Simulation summary

RbIn4 (I4/mmm, #139), at the r2SCAN equilibrium geometry / HSE06 + Boltzmann transport with a constant mean free path (remark: the same calculation in r2SCAN missed its lab check; a component's sign depends on the scattering that is assumed; so anisotropic that a polycrystal's value can lie far from the mean) / ordinary weak-field Hall coefficient at 295 K (negative if electron-like) (field along a) 0.658 ×10⁻¹⁰ m³/C / ordinary weak-field Hall coefficient at 295 K (negative if electron-like) (field along c) 3.26 ×10⁻¹⁰ m³/C / ordinary weak-field Hall coefficient at 295 K (negative if electron-like) (averaged over directions) 1.53 ×10⁻¹⁰ m³/C
SnNb3S6 (P6_322, #182), at the r2SCAN equilibrium geometry / r2SCAN + Boltzmann transport with a constant relaxation time (remark: this method missed its lab check on Hall coefficients for a constant mean free path; so anisotropic that a polycrystal's value can lie far from the mean) / ordinary weak-field Hall coefficient at 295 K (negative if electron-like) (field along a) 4.53 ×10⁻¹⁰ m³/C / ordinary weak-field Hall coefficient at 295 K (negative if electron-like) (field along c) 14.2 ×10⁻¹⁰ m³/C / ordinary weak-field Hall coefficient at 295 K (negative if electron-like) (averaged over directions) 7.77 ×10⁻¹⁰ m³/C
Sc2BC2 (I4/mmm, #139), at the r2SCAN equilibrium geometry / LAK + Boltzmann transport with a constant relaxation time (remark: the same calculation in r2SCAN missed its lab check on Hall coefficients for a constant mean free path; a component's sign depends on the scattering that is assumed) / ordinary weak-field Hall coefficient at 295 K (negative if electron-like) (field along a) -0.537 ×10⁻¹⁰ m³/C / ordinary weak-field Hall coefficient at 295 K (negative if electron-like) (field along c) -1.29 ×10⁻¹⁰ m³/C / ordinary weak-field Hall coefficient at 295 K (negative if electron-like) (averaged over directions) -0.788 ×10⁻¹⁰ m³/C
In3S4 (Fd-3m, #227), at the r2SCAN equilibrium geometry / HSE06 + Boltzmann transport with a constant relaxation time (remark: the same calculation in r2SCAN missed its lab check on Hall coefficients for a constant mean free path) / ordinary weak-field Hall coefficient at 295 K (negative if electron-like) -7.99 ×10⁻¹⁰ m³/C
AlB2-type LuB2 (P6/mmm, #191), at the r2SCAN equilibrium geometry / r2SCAN + Boltzmann transport with a constant relaxation time (remark: this method missed its lab check on Hall coefficients for a constant mean free path) / ordinary weak-field Hall coefficient at 295 K (negative if electron-like) (field along a) 0.821 ×10⁻¹⁰ m³/C / ordinary weak-field Hall coefficient at 295 K (negative if electron-like) (field along c) 0.012 ×10⁻¹⁰ m³/C / ordinary weak-field Hall coefficient at 295 K (negative if electron-like) (averaged over directions) 0.551 ×10⁻¹⁰ m³/C
Li2PtGa (F-43m, #216), at the r2SCAN equilibrium geometry / r2SCAN + Boltzmann transport with a constant relaxation time (remark: this method missed its lab check on Hall coefficients for a constant mean free path; the mean Hall coefficient's sign depends on the scattering that is assumed) / ordinary weak-field Hall coefficient at 295 K (negative if electron-like) 0.641 ×10⁻¹⁰ m³/C
YPt2In (P6_3/mmc, #194), at the r2SCAN equilibrium geometry / HSE06 + Boltzmann transport with a constant relaxation time (remark: the same calculation in r2SCAN missed its lab check on Hall coefficients for a constant mean free path; the mean Hall coefficient's sign depends on the scattering that is assumed) / ordinary weak-field Hall coefficient at 295 K (negative if electron-like) (field along a) -0.514 ×10⁻¹⁰ m³/C / ordinary weak-field Hall coefficient at 295 K (negative if electron-like) (field along c) 1.77 ×10⁻¹⁰ m³/C / ordinary weak-field Hall coefficient at 295 K (negative if electron-like) (averaged over directions) 0.248 ×10⁻¹⁰ m³/C
SrCdGe (Pnma, #62), r2SCAN cell and atomic positions, with c > a > b / HSE06 + Boltzmann transport with a constant relaxation time (remark: the same calculation in r2SCAN missed its lab check on Hall coefficients for a constant mean free path; its Fermi surface is small, so slight doping could change this greatly; the mean Hall coefficient's sign depends on the scattering that is assumed) / ordinary weak-field Hall coefficient at 295 K (negative if electron-like) (field along a) -48.3 ×10⁻¹⁰ m³/C / ordinary weak-field Hall coefficient at 295 K (negative if electron-like) (field along b) 62.8 ×10⁻¹⁰ m³/C / ordinary weak-field Hall coefficient at 295 K (negative if electron-like) (field along c) 79.7 ×10⁻¹⁰ m³/C / ordinary weak-field Hall coefficient at 295 K (negative if electron-like) (averaged over directions) 31.4 ×10⁻¹⁰ m³/C
Zr5Sb3P (P6_3/mcm, #193), at the r2SCAN equilibrium geometry / r2SCAN + SOC + Boltzmann transport with a constant relaxation time (remark: the same calculation in r2SCAN missed its lab check on Hall coefficients for a constant mean free path) / ordinary weak-field Hall coefficient at 295 K (negative if electron-like) (field along a) -6.16 ×10⁻¹⁰ m³/C / ordinary weak-field Hall coefficient at 295 K (negative if electron-like) (field along c) -16.2 ×10⁻¹⁰ m³/C / ordinary weak-field Hall coefficient at 295 K (negative if electron-like) (averaged over directions) -9.50 ×10⁻¹⁰ m³/C
TaRuP (Pnma, #62), r2SCAN cell and atomic positions, with c > a > b / r2SCAN + SOC + Boltzmann transport with a constant relaxation time (remark: the same calculation in r2SCAN missed its lab check on Hall coefficients for a constant mean free path; a component's sign depends on the scattering that is assumed; so anisotropic that a polycrystal's value can lie far from the mean) / ordinary weak-field Hall coefficient at 295 K (negative if electron-like) (field along a) 1.43 ×10⁻¹⁰ m³/C / ordinary weak-field Hall coefficient at 295 K (negative if electron-like) (field along b) -9.93 ×10⁻¹⁰ m³/C / ordinary weak-field Hall coefficient at 295 K (negative if electron-like) (field along c) -16.8 ×10⁻¹⁰ m³/C / ordinary weak-field Hall coefficient at 295 K (negative if electron-like) (averaged over directions) -8.42 ×10⁻¹⁰ m³/C
Rh3InPbS2 (R-3m, #166), at the r2SCAN equilibrium geometry / LAK + Boltzmann transport with a constant mean free path (remark: the same calculation in r2SCAN missed its lab check; a component's sign depends on the scattering that is assumed; so anisotropic that a polycrystal's value can lie far from the mean) / ordinary weak-field Hall coefficient at 295 K (negative if electron-like) (field along a) 24.3 ×10⁻¹⁰ m³/C / ordinary weak-field Hall coefficient at 295 K (negative if electron-like) (field along c) -15.1 ×10⁻¹⁰ m³/C / ordinary weak-field Hall coefficient at 295 K (negative if electron-like) (averaged over directions) 11.2 ×10⁻¹⁰ m³/C
Y5Pd2In4 (Pbam, #55), r²SCAN geometry, c < a < b setting / PBEsol + Boltzmann transport with a constant mean free path (remark: the same calculation in r2SCAN missed its lab check; a component's sign depends on the scattering that is assumed; so anisotropic that a polycrystal's value can lie far from the mean) / ordinary weak-field Hall coefficient at 295 K (negative if electron-like) (field along a) -4.95 ×10⁻¹⁰ m³/C / ordinary weak-field Hall coefficient at 295 K (negative if electron-like) (field along b) 0.116 ×10⁻¹⁰ m³/C / ordinary weak-field Hall coefficient at 295 K (negative if electron-like) (field along c) 0.865 ×10⁻¹⁰ m³/C / ordinary weak-field Hall coefficient at 295 K (negative if electron-like) (averaged over directions) -1.32 ×10⁻¹⁰ m³/C